DFT results

According to PBE+D3(BJ), TaNbW2S4Se4 [P-6m2] has a B0 of 58 GPa.
According to SevenNet-0 (machine-learned potential), Mg2Cd2CaZnO6 [Cm] has a B0 of 96 GPa.